Calculated properties

compound & symmetry & case & theory & remark & result \\
\hline
Me-amd loss from adsorbed Al(Me-amd)Cl2, giving AlCl2* + Me-amd*, on Al/Ru-terminated RuAl(110) & - & Me-amd: N,N'-dimethylacetamidinate & harmonic transition-state theory on rev-vdW-DF2 & this method missed its lab check on barriers & log10 of the forward rate constant in s⁻¹ (200 °C) 11.2; log10 of the forward rate constant in s⁻¹ (300 °C) 11.3; log10 of the forward rate constant in s⁻¹ (400 °C) 11.3; log10 of the backward rate constant in s⁻¹ (300 °C, per site at unit coverages) 11.9; log10 of the reaction probability per collision from the gas (300 °C) 0.0 \\
surface reaction CH$_{3}$CHNH_ads → CH$_{3}$CNH_ads + H_ads on single-crystal Pt(111) & - & - & RPBE//rev-vdW-DF2 & not checked against measurements & reaction energy (each species adsorbed separately) -0.50 eV \\
the aqueous cleavage of the Si-Cl bond of Si(SiH3)3-Cl (a cluster model of silicon after a halogen's etch) by OH⁻ & - & 2 further explicit waters, etchant at 1 mol/L, direct path with no adduct & PBE0-D3(BJ)/SMD//B3LYP-D4 & this method missed its lab check & Gibbs energy of the reactant complex relative to the separated reactants (25 °C) 34.8 kJ/mol; Gibbs energy of the product complex relative to the separated reactants (25 °C) -79.6 kJ/mol \\
alpha-quartz silicon dioxide & P3$_{2}$21, trigonal & Hf-F pair (Hf$_{\mathrm{Si}}$–F$_{\mathrm{i}}$), total spin moment of 0 μB in the +1 charge state and 1 μB in the 0 charge state, with a metastable structure in the +1 charge state & HISS & the same atoms are lower as another defect; a lower electronic state was found; one vibration describes it poorly; such barriers missed their lab check, and real ones can be far lower & classical capture barrier from the configuration-coordinate curves (hole capture at charge 0) 0.67 eV \\